Q: What does PET-MAD-S 1.6 (machine-learned potential) give for NbWO4 (space group Cmmm)?
A: The volume is 11.4 Å3/atom.

Q: What does DFT-PBE give for a neutral Br vacancy defect in MgSn<sub>2</sub>Br<sub>6</sub> (space group P-31m, trigonal) (27-atom cell, from the pure elements) (remark: doubtful: it includes the strain energy of another functional's geometry)?
A: The formation energy E<sub>f</sub> is 2.07 eV.

Q: What does DFT-HSE06 give for an isolated sheet of In3TeSeS (space group #8) (1L) (remark: doubtful)?
A: The electron affinity (EA) is 3.98 eV.

Q: What does DFT-PBEsol give for AgInAsCl (space group P3m1, trigonal)?
A: The formation energy per atom is -0.29 eV atom⁻¹.

Task: estimate the DFT (LDA) result for a freestanding sheet of α-lead(II) oxide (3 layers).
Answer: electron affinity (EA) 2.98 eV

Task: estimate the DFT-PBEsol result for the (111) surface of L12 Pd3Au (space group Pm-3m) (4.5 Å film).
Answer: work function φ 5.44 eV

Q: What does r²SCAN+D3(BJ) give for B substituting for C in CsCNS (space group Pnma) (1 in 8)?
A: The total magnetic moment per cell is 1 μB and the largest on-site spin moment is 0.288 μB.

Q: What does DFT-r2SCAN give for the (001) tetragonal CuZr<sub>2</sub> surface (22.1 Å film)?
A: The surface energy σ is 2.29 J/m2.

Q: What does DFT-PBE give for the (11-20) B<sub>2</sub>NP surface (space group R3m, rhombohedral) (5.8 Å film)?
A: The calculated energy band gap is 1.18 eV.

Q: What does DFT-PBEsol give for the (11-20) surface of Si4C (space group R3m) (5.2 Å film)?
A: The density of states within about 0.2 eV of the Fermi energy is 0.157 states/eV per atom.

Task: estimate the DFT-PBE result for BaSrTiO<sub>4</sub> (space group I4mm, tetragonal).
Answer: effective mass of electrons 0.64 m₀

Task: estimate the DFT-HSE06 result for ordered Hf<sub>0.5</sub>Ti<sub>0.5</sub>O<sub>2</sub> (space group P2<sub>1</sub>/m, monoclinic).
Answer: calculated energy band gap 4.50 eV
In the lab, Hf0.5Ti0.5O2 (orthorhombic, Pbcn) shows an optical gap of 3.42 eV (film, annealed, indirect allowed transition, XPS Hf:Ti 0.38:0.62, optical absorption).